First-principles data

* Ca$_2$CoIn$_8$ [P4/mmm]: r2SCAN largest local moment 0.94 Bohr magnetons, saturation magnetization 0.00 T, absolute spin polarisation at the Fermi level 0.00 %, E(lowest non-FM order) − E(FM) -16 meV per magnetic atom
* BaFeF4 [Cmc21]: r2SCAN largest local moment 3.36 Bohr magnetons, saturation magnetization 0.00 T, E(lowest non-FM order) − E(FM) -31 meV per magnetic atom [experimental value: ordered moment = 4.2 μB (for Fe)]
* SrNiF$_4$ [Cmc2$_1$]: r2SCAN+U largest local moment 1.73 Bohr magnetons, saturation magnetization 0.00 T, E(lowest non-FM order) − E(FM) -31 meV per magnetic atom
* PbMn$_2$Cl$_6$ [P$\bar{3}$1m]: r2SCAN+U+rVV10 largest local moment 4.49 Bohr magnetons, saturation magnetization 0.00 T, E(lowest non-FM order) − E(FM) -2 meV per magnetic atom
* Y$_3$Al$_4$ [Immm]: r2SCAN (remark: the magnetic order is undecided) largest local moment 0.19 Bohr magnetons, saturation magnetization 0.07 T, absolute spin polarisation at the Fermi level 22 %, E(lowest non-FM order) − E(FM) 1 meV per magnetic atom
* Sm$_2$Mn$_2$O$_7$ [Fd$\bar{3}$m]: r2SCAN (remark: 4f moments left out) largest local moment 2.61 Bohr magnetons, saturation magnetization 0.55 T, E(lowest non-FM order) − E(FM) 1 meV per magnetic atom
* V$_6$Si$_5$ [Ibam]: r2SCAN largest local moment 0.90 Bohr magnetons, saturation magnetization 0.11 T, absolute spin polarisation at the Fermi level 16 %, E(lowest non-FM order) − E(FM) 10 meV per magnetic atom
* V$_6$O$_{13}$ [C2/m]: r2SCAN+U (remark: the magnetic order is undecided) largest local moment 0.80 Bohr magnetons, saturation magnetization 0.21 T, absolute spin polarisation at the Fermi level 100 %, E(lowest non-FM order) − E(FM) 1 meV per magnetic atom
* Fe$_6$SiB$_2$ [Immm]: r2SCAN largest local moment 2.53 Bohr magnetons, saturation magnetization 1.76 T, absolute spin polarisation at the Fermi level 39 %, E(lowest non-FM order) − E(FM) 95 meV per magnetic atom
* Tb$_2$FeC$_4$ [Ibam]: r2SCAN (remark: 4f moments left out) largest local moment 0.60 Bohr magnetons, saturation magnetization 0.00 T, absolute spin polarisation at the Fermi level 0.00 %, E(lowest non-FM order) − E(FM) -147 meV per magnetic atom
* Nd$_2$Sb [I4/mmm]: r2SCAN+rVV10 (remark: 4f moments left out) largest local moment 0.22 Bohr magnetons, saturation magnetization 0.09 T, absolute spin polarisation at the Fermi level 33 %, E(lowest non-FM order) − E(FM) 6 meV per magnetic atom
* Ti$_3$V [Cmcm]: r2SCAN largest local moment 2.16 Bohr magnetons, saturation magnetization 0.00 T, absolute spin polarisation at the Fermi level 0.00 %
* Mg$_2$VWO$_6$ [P1]: r2SCAN+U largest local moment 1.54 Bohr magnetons, saturation magnetization 0.33 T, E(lowest non-FM order) − E(FM) 3 meV per magnetic atom
* TlFe$_2$Cl$_6$ [P$\bar{3}$1m]: r2SCAN (remark: the magnetic order is undecided) largest local moment 3.80 Bohr magnetons, saturation magnetization 0.00 T
* MnPt$_{12}$Sn$_3$ [P4/mmm]: r2SCAN (remark: the magnetic order is undecided) largest local moment 4.18 Bohr magnetons, saturation magnetization 0.24 T, absolute spin polarisation at the Fermi level 6 %, E(lowest non-FM order) − E(FM) 2 meV per magnetic atom
* Cr$_2$TiO$_5$ [Cmcm]: r2SCAN+U largest local moment 2.40 Bohr magnetons, saturation magnetization 0.79 T, E(lowest non-FM order) − E(FM) 4 meV per magnetic atom
* pseudobrookite-type CoTi$_2$O$_5$: r2SCANh largest local moment 2.54 Bohr magnetons, saturation magnetization 0.00 T, E(lowest non-FM order) − E(FM) -15 meV per magnetic atom
* Fe$_{11}$Si$_5$ [Pm$\bar{3}$m]: r2SCAN (remark: the magnetic order is undecided) largest local moment 2.81 Bohr magnetons, saturation magnetization 1.09 T, absolute spin polarisation at the Fermi level 39 %, E(lowest non-FM order) − E(FM) 15 meV per magnetic atom
* Fe$_5$Pd$_7$ [P4/mmm]: r2SCAN largest local moment 3.53 Bohr magnetons, saturation magnetization 1.28 T, absolute spin polarisation at the Fermi level 56 %, E(lowest non-FM order) − E(FM) 34 meV per magnetic atom
* Mn$_{13}$Fe$_{11}$O$_{32}$ [P$\bar{1}$]: r2SCAN+U largest local moment 3.97 Bohr magnetons, saturation magnetization 0.09 T, E(lowest non-FM order) − E(FM) -129 meV per magnetic atom
* Ti$_3$Mn$_2$Hg [P4/mmm]: r2SCAN largest local moment 2.89 Bohr magnetons, saturation magnetization 0.00 T, absolute spin polarisation at the Fermi level 0.00 %, E(lowest non-FM order) − E(FM) -43 meV per magnetic atom
* Zr4Co7Ge6 [Im-3m]: r2SCAN largest local moment 1.16 Bohr magnetons, saturation magnetization 0.05 T, absolute spin polarisation at the Fermi level 94 %, E(lowest non-FM order) − E(FM) -18 meV per magnetic atom
* triclinic Gd$_2$Si$_2$O$_7$: r2SCAN (remark: the magnetic order is undecided) largest local moment 6.88 Bohr magnetons, saturation magnetization 0.00 T, E(lowest non-FM order) − E(FM) -1 meV per magnetic atom
* Na2MnO3 [C2/m]: r2SCAN+U largest local moment 2.68 Bohr magnetons, saturation magnetization 0.00 T, E(lowest non-FM order) − E(FM) -10 meV per magnetic atom